First-principles data

1. single Nb atom adsorbed on monolayer 1T-SnS2: r²SCAN+rVV10 distance to the closest S atom at the transition state for the easiest surface hop 2.28 Å, Δz from the clean surface's topmost atom, at the saddle point of the hop with the lowest activation energy 0.01 Å, QTAIM (Bader) charge at the saddle point of the lowest-barrier hop 1.43 e, abs(μ_spin) on the adatom (Hirshfeld, easiest-hop saddle) 0.75 Bohr magnetons
2. single Pt atom adsorbed on monolayer 1T-PtS2: r²SCAN+rVV10 nearest-neighbor S distance at the lowest-energy site 2.22 Å, height above the topmost atom of the clean surface at the most stable adsorption site 1.47 Å, Bader charge at the most stable site 0.08 e, adatom local spin magnetic moment, magnitude, by Hirshfeld analysis at the energetically most favorable site 0.00 Bohr magnetons
3. single Ga adatom on one-layer MoS2: r²SCAN+rVV10 (remark: may depend on the cell and k-mesh) nearest-neighbor S distance at the lowest-energy site 2.65 Å, height above the topmost atom of the clean surface at the most stable adsorption site 1.89 Å, Bader charge at the most stable site 0.67 e, adatom local spin magnetic moment, magnitude, by Hirshfeld analysis at the energetically most favorable site 0.01 Bohr magnetons